Calculated properties

When the reaction AsH2C(CH3)3(g) → AsHC(CH3)3* + H* (dissociative adsorption; AsHC(CH3)3 goes to the Ga atom and H to the P atom) at the two atoms of one dimer (bare Ga and bare P) on clean GaP(001)-(2×4) mixed-dimer reconstruction (calculated in a cell of 2.36 square nanometers) is calculated with r2SCAN+rVV10, the As-Ga distance at the transition state (a bond that the reaction forms) is 2.48 Å, the H-P distance at the transition state (a bond that the reaction forms) is 1.84 Å, the As-H distance at the transition state (a bond that the reaction breaks) is 1.74 Å and the lower bound on the transition state's imaginary frequency is 838 cm-1.